DFT results

Formula  Symmetry  System  Method  Remark  ΔE_f [eV]
BaRh₂B₂  I4/mmm  neutral Rh vacancy, 25-atom cell, μ_i = μ_i(pure element)  DFT-HSE06  doubtful: it includes the strain energy of another functional's geometry  4.29
Ta₃RuSe₈  Cm  neutral Ru antisite on the Se site (site 1 of 4), 24-atom cell, μ_i = μ_i(pure element)  optB88-vdW  doubtful: it includes the strain energy of another functional's geometry  3.78
Y₃Si₂  P4/mbm  neutral Si vacancy, Y-rich limit, 30-atom supercell  DFT-PBEsol  -  0.66
ZrNbSb  Pnma  neutral Nb vacancy, 24-atom cell, μ_i = μ_i(pure element)  r2SCAN+D3(BJ)-ATM+SOC  doubtful: it includes the strain energy of another functional's geometry  1.40
Sr₂Cu₄GeP₃  P4̄m2  neutral Sr vacancy, 40-atom cell, μ_i = μ_i(pure element)  r2SCAN+SOC  doubtful: it includes the strain energy of another functional's geometry  3.82
Ag₅Al₇  P2/m  neutral Ag antisite on the Al site (next to 2 Ag and 10 Al), Al-rich limit, 24-atom supercell  DFT (LDA)  doubtful: it includes the strain energy of another functional's geometry  0.02
Mg₂HfO₄  Fd3̄m  neutral Hf vacancy, 28-atom cell, μ_i = μ_i(pure element)  DFT-r2SCAN  -  15.30
Zr₂Ru₃In  P4/mmm  neutral C interstitial, 24-atom cell, μ_i = μ_i(pure element)  SCAN+rVV10  doubtful: it includes the strain energy of another functional's geometry  0.86
ordered Y₃Sc₀.₅In₀.₅N₄  P2/m  neutral interstitial Sc, 32-atom cell, μ_i = μ_i(pure element)  DFT (LDA)  doubtful: it includes the strain energy of another functional's geometry  2.76
K2MoO3S  C2/m  neutral Mo interstitial, 28-atom cell, from the pure elements  DFT-PBEsol  -  3.76
La₄SbTe₇  P4̄m2  neutral Te vacancy (site 5 of 5), 24-atom cell, μ_i = μ_i(pure element)  rMS-RPBEl  doubtful: it includes the strain energy of another functional's geometry  3.23
AgHg₂GaSe₄  I4̄2m  neutral interstitial Ga, 32-atom cell, μ_i = μ_i(pure element)  DFT-HSE06  doubtful: it includes the strain energy of another functional's geometry  2.12